DFT results

When an adlayer of acac on Sc/Si-terminated ScSi(010) (axes c < a < b) (1.6 nm² cell, acac: acetylacetonate) is calculated with RPBE//rev-vdW-DF2 (remark: not checked against measurements; the program warned about an electronic state), the mean formation energy per adsorbate at 3.8 per nm², referenced to CH₄(g), H₂O(g) and H₂(g) is 4.64 eV. When an adlayer of acac on Al/Sc-terminated Al3Sc(111) (1.16 nm² cell, acac: acetylacetonate) is calculated with rev-vdW-DF2 (remark: not checked against measurements; the surface itself rearranges), the mean formation energy per adsorbate at 3.4 per nm², referenced to CH₄(g), H₂O(g) and H₂(g) is 3.32 eV. When a layer of P adatoms on tetragonal MoSi₂(110) with Mo/Si termination (1.25 nm² of surface per periodic cell) is calculated with r2SCAN+rVV10//rev-vdW-DF2 (remark: not checked against measurements), the adlayer formation energy per adsorbate at 0.8/nm², with gaseous PH₃ and H₂ as reference states is -1.82 eV, the adlayer formation energy per adsorbate at 2.4/nm², with gaseous PH₃ and H₂ as reference states is -1.65 eV, the adlayer formation energy per adsorbate at 5.6/nm², with gaseous PH₃ and H₂ as reference states is -1.32 eV, the adlayer formation energy per adsorbate at 8.0/nm², with gaseous PH₃ and H₂ as reference states is -1.00 eV, the adlayer formation energy per adsorbate at 11.2/nm², with gaseous PH₃ and H₂ as reference states is -0.78 eV and the adlayer formation energy per adsorbate at 13.6/nm², with gaseous PH₃ and H₂ as reference states is -0.59 eV. We ran r2SCAN+rVV10//rev-vdW-DF2 on NH₂ adlayer on Si-terminated NbSi₂(10-12) (1.53 nm² of surface per periodic cell) (remark: not checked against measurements; the surface itself rearranges; may be far too high, as forms that rebuild the surface were set aside) and found that its adlayer formation energy per adsorbate at 15.6/nm², with gaseous NH₃ and H₂ as reference states is -0.20 eV. We ran RPBE//rev-vdW-DF2 on N/CoAl(110) adlayer system with atomic N on the mixed Al/Co termination (0.91 nm² of surface per periodic cell) (remark: not checked against measurements) and found that its E_f per adsorbate at 1.1 nm⁻² (average, referenced to N₂(g)) is -0.19 eV. We ran rev-vdW-DF2 on the (110) facet of CoSi₂, Co/Si-terminated, with adsorbed Co atoms (1.21 nm² of surface per periodic cell) (remark: not checked against measurements; the surface itself rearranges; lies above a mixture of thinner and denser layers in rev-vdW-DF2) and found that its mean formation energy per adsorbate at 9.9 per nm², against Co(s) is -0.01 eV and its mean formation energy per adsorbate at 14.8 per nm², against Co(s) is 0.19 eV. We ran rev-vdW-DF2 on an adlayer of NiCp on Ni/Si-terminated NiSi(010) (axes b < a < c) (1.16 nm² of surface per periodic cell) (remark: not checked against measurements) and found that its mean energy of formation per adsorbate from Ni(s), CH₄(g) and H₂(g) at 0.9 per nm² is 4.00 eV, its mean energy of formation per adsorbate from Ni(s), CH₄(g) and H₂(g) at 1.7 per nm² is 4.21 eV and its mean energy of formation per adsorbate from Ni(s), CH₄(g) and H₂(g) at 2.6 per nm² is 4.32 eV. When an adlayer of atomic F on N-terminated ε-TaN(10-11) (1.12 nm² cell) is calculated with RPBE//rev-vdW-DF2 (remark: not checked against measurements), the E_f per adsorbate at 0.9 nm⁻² (average, referenced to F₂(g)) is -4.86 eV, the E_f per adsorbate at 3.6 nm⁻² (average, referenced to F₂(g)) is -4.84 eV, the E_f per adsorbate at 7.1 nm⁻² (average, referenced to F₂(g)) is -4.41 eV, the E_f per adsorbate at 10.7 nm⁻² (average, referenced to F₂(g)) is -4.02 eV and the E_f per adsorbate at 12.5 nm⁻² (average, referenced to F₂(g)) is -3.79 eV.